{"compound": "(110) ClF6 surface", "space_group": "Im-3m", "system": "another cut", "method": "r2SCAN meta-GGA", "surface energy [J/m²]": 0.03}
{"compound": "ZrO2", "space_group": "P42/nmc", "system": "(201) surface", "experimental value": "ZrO2 (tetragonal, P42/nmc): mean surface energy 0.9 J/m² (nanostructure, surface enthalpy, nanocrystalline samples, area from XRD crystallite size, oxide melt solution calorimetry)", "method": "r2SCAN meta-GGA", "surface energy [J/m²]": 1.40}
{"compound": "(11-23) SiBI7 surface", "space_group": "R3", "method": "r2SCAN meta-GGA", "surface energy [J/m²]": 0.03}
{"compound": "(10-10) InSe surface", "space_group": "R-3", "method": "r²SCAN+rVV10", "surface energy [J/m²]": 0.40}
{"compound": "(110) Cs2Au2Sn surface", "space_group": "I41/amd", "method": "r2SCAN meta-GGA", "surface energy [J/m²]": 0.19}
{"compound": "BaYCuFeO5", "space_group": "P4mm", "system": "(103) surface", "method": "r²SCAN+U", "remark": "may be polar", "surface energy [J/m²]": 1.07}
{"compound": "(012) NbNiGe surface", "space_group": "Pnma", "system": "no spin", "method": "r2SCAN meta-GGA", "surface energy [J/m²]": 2.20}
{"compound": "(110) Cr2IrO6 surface", "space_group": "P42/mnm", "method": "r2SCAN meta-GGA", "surface energy [J/m²]": 1.34}
{"compound": "(102) Pd14InTe surface", "space_group": "P4/mmm", "method": "r2SCAN meta-GGA", "surface energy [J/m²]": 1.47}
{"compound": "(130) Mn2Fe3 surface", "space_group": "Cmme", "method": "r2SCAN meta-GGA", "surface energy [J/m²]": 2.28}
{"compound": "(100) K5BaNb6O18 surface", "space_group": "P4/mmm", "method": "r2SCAN meta-GGA", "surface energy [J/m²]": 0.99}
{"compound": "(10-10) KCuTe surface", "space_group": "P63/mmc", "method": "r2SCAN meta-GGA", "surface energy [J/m²]": 0.39}
{"compound": "(001) Mo(N3)2N surface", "space_group": "P4mm", "method": "DFT (PBEsol)", "surface energy [J/m²]": 0.15}
{"compound": "(10-11) Zr6Ta2NbC2N7 surface", "space_group": "R3m", "method": "r2SCAN meta-GGA", "surface energy [J/m²]": 2.23}
{"compound": "MnO2", "space_group": "Pbcn", "system": "(221) surface", "method": "r²SCAN+U", "surface energy [J/m²]": 1.47}
{"compound": "(212) RbLi(NO3)2 surface", "space_group": "P-421m", "method": "r2SCAN meta-GGA", "remark": "perhaps lowered by a distortion", "surface energy [J/m²]": 0.07}